Computed values

PBE+D3(BJ) predicts that W4S5Se3 in Pm (Pm order with 25% unlike pairs) has an energy per atom referenced to the Pm-ordered phase with 35% unlike pairs of -0.914 meV atom⁻¹.